Simulation summary

crystal, symmetry, system, theory, result, measured
Fe4B6O13, "I-42m, no. 121", -, "HSE06, on the structure from r2SCAN+U", high-frequency dielectric constant 3.21, -
Li2PbSnBi6, "R3m, no. 160", -, r2SCAN+rVV10, bulk modulus K 33 GPa, -
Hf2ZnGe2As2, P-4m2, spin-orbit: if heavy, "the bands' velocities (r2SCAN, with PBEsol's spin-orbit correction)", intraband plasma energy at the r2SCAN level 3.25 eV, -
Cu2CdTiTe4, "P-42m, no. 111", -, r2SCANh, computed smallest direct gap 1.46 eV; ρ_calc 5.65 g/cm3; ΔE vs. competing phases 60 meV/atom, -
(100) Y3BiMgSe3 surface, "Pm-3m, no. 221", -, PBEsol, surface energy per unit area 0.38 J m⁻², -
BaPbW2O8, "I-4, no. 82", -, HSE06, computed electronic band gap 4.91 eV, -
YGa2, "P6/mmm, no. 191", -, G0W0@r2SCAN, hot-electron lifetime at 2 eV (G0W0) 8.9 fs; single-shot GW inelastic MFP of excited electrons at 2 eV 5.5 nm; single-shot GW inelastic MFP of excited electrons at 5 eV 1.3 nm; G0W0 hole lifetime at 2 eV 5.0 fs; G0W0 hole inelastic mean free path at 2 eV 3.6 nm, -
ScSbTe, P4/nmm, spin-orbit: if heavy, "the Boltzmann equation for a metal (r2SCAN, scaled by Ziman's formula, with PBEsol's spin-orbit correction)", "electrical resistivity due to phonon scattering at 77 K in the Ziman approximation, using r2SCAN with any correction for spin-orbit interaction 4.83 μΩ-cm", -
K2CdSn, "Cmcm, no. 63", -, r²SCAN, shear modulus of elasticity 9 GPa; Young modulus 23 GPa, -
sodium oxide, "Fm-3m, no. 225", -, r²SCAN, ρ_calc 2.48 g/cm3; ΔE vs. competing phases -383 meV/atom; E_coh 3.02 eV/atom, "density = 2.39 g/cm³ (fluorite, X-ray), cohesive energy = 210.3 kcal/mol (experimental atomization energy per formula unit)"
Chevrel-phase Mo3S4, -, -, isotropic Eliashberg theory in r2SCAN, isotropic Eliashberg T_c 16.4 K, superconducting temperature = 1.85 K (Mo6PbS8 type)
HfTa4As5, I41md, -, "Meep, on r2SCAN", contrast of the reticle's dense line/space pattern 94.2 %; best focus (BF) difference between two pitches on the photomask 5.2 nm, -
Ti2MoC2O, "P6_3/mmc, no. 194", -, PBEsol, volume 9.8 Å^3/atom, -
(010) niobium triiodide surface, "Pmmn, no. 59", -, r2SCAN+rVV10, ionization potential (IP) 4.99 eV, -
Zn2Si2As3P, "C2, no. 5", -, r²SCAN, ε_∞ (r2SCAN) 10.58, -
KY2CuO4, "P-3m1, no. 164", -, r2SCAN+U, enthalpy of formation -2.88 eV/atom, -